Computed values

At the r2SCAN+rVV10 level, the reaction O-H* + SiMe2(OMe)2 → O-SiMe2(OMe)* + MeOH (first ligand exchange) on α-cristobalite SiO₂(101) with a single-silanol density of 4.9 nm⁻² (1.63 nm² surface cell) shows a H-O distance at the transition state (a bond that the reaction forms, shorter of two) of 1.19 Å, a H-O distance at the transition state (a bond that the reaction forms, longer of two) of 1.38 Å, a Si-O distance at the transition state (a bond that the reaction forms) of 1.72 Å, a O-H distance at the transition state (a bond that the reaction breaks, shorter of two) of 1.08 Å, a O-H distance at the transition state (a bond that the reaction breaks, longer of two) of 1.21 Å and a Si-O distance at the transition state (a bond that the reaction breaks) of 1.85 Å.